Computed values

compound  space group  functional  result
YNi6P4  P-6m2  r2SCAN  average atomic basin volume of yttrium from Bader analysis 13.2 Å3; average atomic basin volume of nickel from Bader analysis 10.5 Å3; average atomic basin volume of phosphorus from Bader analysis 14.5 Å3
C20H12N2O8  No. 2  r2SCAN+rVV10  average atomic basin volume of carbon from Bader analysis 9.2 Å3; average atomic basin volume of hydrogen from Bader analysis 4.1 Å3; average atomic basin volume of oxygen from Bader analysis 17.9 Å3; average atomic basin volume of nitrogen from Bader analysis 13.4 Å3
C16H14F3N3O3  No. 2  r2SCAN+rVV10  average atomic basin volume of carbon from Bader analysis 7.8 Å3; average atomic basin volume of hydrogen from Bader analysis 5.5 Å3; average atomic basin volume of oxygen from Bader analysis 16.4 Å3; average atomic basin volume of nitrogen from Bader analysis 11.3 Å3; average atomic basin volume of fluorine from Bader analysis 14.8 Å3
DyCr4Al8  I4/mmm  r2SCAN  average atomic basin volume of dysprosium from Bader analysis 17.4 Å3; average atomic basin volume of chromium from Bader analysis 16.7 Å3; average atomic basin volume of aluminum from Bader analysis 15.8 Å3